Calculated properties

| Compound | Symmetry | Case | Method | Remark | Result |
|---|---|---|---|---|---|
| orthorhombic Y3Os8B6 | #69 | r2SCAN structure, axes a < b < c | r2SCAN + Boltzmann transport with a constant relaxation time | this method missed its lab check on Hall coefficients for a constant mean free path | ordinary weak-field Hall coefficient at 295 K (negative if electron-like) (field along a) 4.11 ×10⁻¹⁰ m³/C; ordinary weak-field Hall coefficient at 295 K (negative if electron-like) (field along b) 7.62 ×10⁻¹⁰ m³/C; ordinary weak-field Hall coefficient at 295 K (negative if electron-like) (field along c) -2.94 ×10⁻¹⁰ m³/C; ordinary weak-field Hall coefficient at 295 K (negative if electron-like) (averaged over directions) 2.93 ×10⁻¹⁰ m³/C |
| cubic Li2MgPb | #225 | r2SCAN structure | r2SCAN + SOC + Boltzmann transport with a constant relaxation time | the same calculation in r2SCAN missed its lab check on Hall coefficients for a constant mean free path; the mean Hall coefficient's sign depends on the scattering that is assumed | ordinary weak-field Hall coefficient at 295 K (negative if electron-like) -4.93 ×10⁻¹⁰ m³/C |
| AlB2-type TiB2 | #191 | - | RPBE + Boltzmann transport with electron-phonon scattering | the same calculation in r2SCAN missed its lab check on Hall coefficients for a constant mean free path | ordinary weak-field Hall coefficient at 295 K (negative if electron-like) (field along a) -31.8 ×10⁻¹⁰ m³/C; ordinary weak-field Hall coefficient at 295 K (negative if electron-like) (field along c) -20.9 ×10⁻¹⁰ m³/C; ordinary weak-field Hall coefficient at 295 K (negative if electron-like) (averaged over directions) -28.2 ×10⁻¹⁰ m³/C; phonon-limited Hall mobility at 295 K (from the means over directions) 410 cm²/(V s) |
| cubic ScPt2Sn | #225 | r2SCAN structure | PBEsol + Boltzmann transport with a constant mean free path | the same calculation in r2SCAN missed its lab check; the lattice has imaginary phonons at 295 K in one or more functionals | ordinary weak-field Hall coefficient at 295 K (negative if electron-like) 0.091 ×10⁻¹⁰ m³/C |
| orthorhombic NbNiAs2 | #62 | r2SCAN structure, axes b < a < c | r2SCAN + SOC + Boltzmann transport with a constant relaxation time | the same calculation in r2SCAN missed its lab check on Hall coefficients for a constant mean free path | ordinary weak-field Hall coefficient at 295 K (negative if electron-like) (field along a) 8.99 ×10⁻¹⁰ m³/C; ordinary weak-field Hall coefficient at 295 K (negative if electron-like) (field along b) 2.59 ×10⁻¹⁰ m³/C; ordinary weak-field Hall coefficient at 295 K (negative if electron-like) (field along c) -0.343 ×10⁻¹⁰ m³/C; ordinary weak-field Hall coefficient at 295 K (negative if electron-like) (averaged over directions) 3.75 ×10⁻¹⁰ m³/C |
| hexagonal YZn5 | #191 | r2SCAN structure | HSE06 + Boltzmann transport with a constant mean free path | the same calculation in r2SCAN missed its lab check | ordinary weak-field Hall coefficient at 295 K (negative if electron-like) (field along a) 1.95 ×10⁻¹⁰ m³/C; ordinary weak-field Hall coefficient at 295 K (negative if electron-like) (field along c) 2.34 ×10⁻¹⁰ m³/C; ordinary weak-field Hall coefficient at 295 K (negative if electron-like) (averaged over directions) 2.08 ×10⁻¹⁰ m³/C |
| orthorhombic TaNiGe | #62 | r2SCAN structure, axes b < a < c | r2SCAN + SOC + Boltzmann transport with a constant mean free path | the same calculation in r2SCAN missed its lab check; a component's sign depends on the scattering that is assumed | ordinary weak-field Hall coefficient at 295 K (negative if electron-like) (field along a) 4.13 ×10⁻¹⁰ m³/C; ordinary weak-field Hall coefficient at 295 K (negative if electron-like) (field along b) 2.97 ×10⁻¹⁰ m³/C; ordinary weak-field Hall coefficient at 295 K (negative if electron-like) (field along c) 0.223 ×10⁻¹⁰ m³/C; ordinary weak-field Hall coefficient at 295 K (negative if electron-like) (averaged over directions) 2.44 ×10⁻¹⁰ m³/C |
| hexagonal BaTaSe3 | #194 | r2SCAN structure | PBEsol + Boltzmann transport with a constant relaxation time | the same calculation in r2SCAN missed its lab check on Hall coefficients for a constant mean free path; without dispersion, so weakly bound layers or chains may lie too far apart; so anisotropic that a polycrystal's value can lie far from the mean | ordinary weak-field Hall coefficient at 295 K (negative if electron-like) (field along a) -1.48 ×10⁻¹⁰ m³/C; ordinary weak-field Hall coefficient at 295 K (negative if electron-like) (field along c) -35.4 ×10⁻¹⁰ m³/C; ordinary weak-field Hall coefficient at 295 K (negative if electron-like) (averaged over directions) -12.8 ×10⁻¹⁰ m³/C |
| NiAs-type RhBi | #194 | r2SCAN structure | r2SCAN + Boltzmann transport with a constant mean free path | this method missed its lab check; the lattice has imaginary phonons at 295 K in one or more functionals; the mean Hall coefficient's sign depends on the scattering that is assumed; the bands' parts of the mean Hall coefficient nearly cancel, so unequal scattering could change even its sign | ordinary weak-field Hall coefficient at 295 K (negative if electron-like) (field along a) -0.246 ×10⁻¹⁰ m³/C; ordinary weak-field Hall coefficient at 295 K (negative if electron-like) (field along c) 0.359 ×10⁻¹⁰ m³/C; ordinary weak-field Hall coefficient at 295 K (negative if electron-like) (averaged over directions) -0.044 ×10⁻¹⁰ m³/C |
| rhombohedral LaIr3 | #166 | r2SCAN structure | PBEsol + Boltzmann transport with a constant relaxation time | the same calculation in r2SCAN missed its lab check on Hall coefficients for a constant mean free path | ordinary weak-field Hall coefficient at 295 K (negative if electron-like) (field along a) 2.47 ×10⁻¹⁰ m³/C; ordinary weak-field Hall coefficient at 295 K (negative if electron-like) (field along c) 3.40 ×10⁻¹⁰ m³/C; ordinary weak-field Hall coefficient at 295 K (negative if electron-like) (averaged over directions) 2.78 ×10⁻¹⁰ m³/C |
| orthorhombic Ba2Cd3Bi4 | #64 | r2SCAN structure, axes a < c < b | r2SCAN + SOC + Boltzmann transport with a constant mean free path | the same calculation in r2SCAN missed its lab check; without dispersion, so weakly bound layers or chains may lie too far apart; the mean Hall coefficient's sign depends on the scattering that is assumed; may not be converged; so anisotropic that a polycrystal's value can lie far from the mean | ordinary weak-field Hall coefficient at 295 K (negative if electron-like) (field along a) 24.8 ×10⁻¹⁰ m³/C; ordinary weak-field Hall coefficient at 295 K (negative if electron-like) (field along b) 10.5 ×10⁻¹⁰ m³/C; ordinary weak-field Hall coefficient at 295 K (negative if electron-like) (field along c) 1.20 ×10⁻¹⁰ m³/C; ordinary weak-field Hall coefficient at 295 K (negative if electron-like) (averaged over directions) 12.2 ×10⁻¹⁰ m³/C |
| LuCoGe2 | Cmcm | r2SCAN structure, axes a < c < b | LAK + Boltzmann transport with a constant relaxation time | the same calculation in r2SCAN missed its lab check on Hall coefficients for a constant mean free path; so anisotropic that a polycrystal's value can lie far from the mean | ordinary weak-field Hall coefficient at 295 K (negative if electron-like) (field along a) 2.88 ×10⁻¹⁰ m³/C; ordinary weak-field Hall coefficient at 295 K (negative if electron-like) (field along b) 0.537 ×10⁻¹⁰ m³/C; ordinary weak-field Hall coefficient at 295 K (negative if electron-like) (field along c) 1.12 ×10⁻¹⁰ m³/C; ordinary weak-field Hall coefficient at 295 K (negative if electron-like) (averaged over directions) 1.51 ×10⁻¹⁰ m³/C |